- zincblende BP (F-43m, cubic), point defect Mg(B), 1E20 defects/cc, defect charge -1, free-carrier scattering off: HSE06 (partly with r²SCAN force constants) + T-matrix and Boltzmann transport (remark: the same calculation in r2SCAN missed its lab check on dopants that give free carriers) reduction in lattice thermal conductivity at 300 K 67 %, excess thermal resistivity at 300 K 3.8 m K/kW
- gaseous Rh(OH)2⁺, singlet, cation of: dihydroxorhodium: ωB97X-D3(BJ) (remark: a ground state's spin is unsure) ZPVE 0.760 eV, lowest normal-mode frequency (harmonic) 131 cm^-1, highest harmonic frequency ω_max 3718 cm^-1
- clean Si(001)-(2×1), reaction SiH4(g) → SiH3* + H* (dissociative adsorption) at neighbouring atoms of two dimers in one row (bare Si and bare Si), 2.36 nm² slab cell: transition-state theory on HSE06-D3(BJ)//r²SCAN+rVV10 (remark: r2SCAN+rVV10 missed its lab check on barriers; a state with two lone dangling bonds may have a lower, spin-polarized form) base-10 logarithm of the per-site rate (s⁻¹, per free site) of barrier crossing from the gas at 1 Torr and 400 °C 3.1, base-10 logarithm of the per-site rate (s⁻¹, per free site) of barrier crossing from the gas at 1 Torr and 600 °C 3.2, base-10 logarithm of the per-site rate (s⁻¹, per free site) of barrier crossing from the gas at 1 Torr and 800 °C 3.2, base-10 logarithm of the per-site rate (s⁻¹, per free site) of barrier crossing from the gas at 1 Torr and 1000 °C 3.3, common logarithm of the rate constant in s⁻¹ for the adsorbed reactant to cross the barrier at 400 °C 8.9, common logarithm of the rate constant in s⁻¹ for the adsorbed reactant to cross the barrier at 600 °C 9.7
- solid ruthenium 2,4-pentanedionate (Ru(C5H7O2)3), molecular crystal, SG P21/c, 4 f.u./primitive cell, disordered structure treated as ordered: rev-vdW-DF2 (remark: this method missed its lab check on differences between like compounds; this functional's sublimation energies depend on the pseudopotentials) static sublimation energy without vibrational contributions 145.8 kJ/mol, heat of sublimation at 298 K 140.4 kJ/mol, ΔE (crystal → unrelaxed gas-phase molecules) 154.0 kJ/mol, monomer relaxation energy E(optimized) − E(crystal geometry) -8.1 kJ/mol
- silicon dangling bond back-bonded to three silicon atoms near the interface of HfO2 with Si(001), 0.7 Å into the Si from interface 2, the lower (001) face of Si against HfO2, total charge 0, reaction: Si• + HCl → Si-Cl + H: r²SCAN+rVV10 + transition-state theory with a kT/h prefactor (remark: one path at one site in one model; the released atom ends up bonded, not free; the products have a lower arrangement; not checked against measurements) zero-point-corrected log10 of the reverse reaction rate in s⁻¹ at 125 °C 0.6, zero-point-corrected log10 of the reverse reaction rate in s⁻¹ at 400 °C 5.8
- bare Cu(111) surface, ordered monolayer of the carboxylic acid C12H24O2 (R-COOH → RCOO* + ½ H2, R = undecyl), molecular coverage 5.21 nm⁻², 2 per periodic cell: rev-vdW-DF2 (remark: this kind of calculation missed its lab check; such changes were mostly too negative) ΔWF upon coating -1.02 eV
- clean W(110) surface, reaction Si(nBu)(OH)3 → C4H11O3Si* + H* (by O-H scission; Si(nBu)(OH)3 = butyltrihydroxysilane), A = 1.13 nm², P = 10 Pa: transition-state theory on optB88-vdW//r²SCAN+rVV10 (remark: r2SCAN+rVV10 missed its lab check on sticking probabilities; with estimated vibrations) log10 kr (reverse reaction, kr in s⁻¹) at 250 °C -4.6, base-10 logarithm of the reactive sticking coefficient, 250 °C 0.0
- isolated neutral Sr–Ag atom pair, lowest state found, E(AB) − E(A) − E(B): scalar-relativistic PBE0 (remark: not checked against measurements) two-body interaction energy at 1.3 Å separation 54.25 eV, two-body interaction energy at 1.4 Å separation 35.94 eV, two-body interaction energy at 1.5 Å separation 23.96 eV, two-body interaction energy at 1.6 Å separation 15.98 eV, two-body interaction energy at 1.8 Å separation 7.035 eV, two-body interaction energy at 2 Å separation 2.871 eV
- pseudomorphic Os/Fe(100), overlayer coverage Θ = 1 monolayer: r²SCAN+rVV10 WF 5.05 eV, closest film–substrate contact to Fe, first film layer 2.47 Å, q_Bader per atom (first layer) -0.38 e, magnitude of the topmost atomic layer's Hirshfeld magnetic moment per atom (spin only) 0.31 μB, top-layer d-band centroid relative to the Fermi energy -1.49 eV
- InMe3 adsorbed on bare bixbyite In2O3(111), associative (non-dissociative) adsorption at 0.56 nm⁻²: r²SCAN+rVV10 (remark: not checked against measurements; at best metastable, as a reacted form is lower in r2SCAN+rVV10) adsorption energy, negative when adsorption is favourable -1.64 eV
- the gas-phase reaction Pd(dmae)2 → Pd(dmae) + dmae, dmae: 2-dimethylaminoethoxo: a collision-limit estimate on r²SCAN-D4//PBE0-D3(BJ) (remark: not checked against measurements) maximum possible log10 k∞ at 200 °C, k∞ in s⁻¹ -20.3, maximum possible log10 k∞ at 300 °C, k∞ in s⁻¹ -12.8, maximum possible log10 k∞ at 400 °C, k∞ in s⁻¹ -7.6
- freestanding (100)-oriented antipolar Pbca HfO2 thin film with a thickness of 6 cation layers, reference cell for hkl: 10.0 × 5.2 × 5.0 Å, adsorbate loading per face: 1 NH3 per 26 Å²: one-shot HSE06 on r²SCAN+rVV10 orbitals and geometries (remark: not checked against measurements; sensitive to the arrangement of H) change in ionization potential relative to the bare film (from the bulk VBM, averaged over both surfaces) -2.15 eV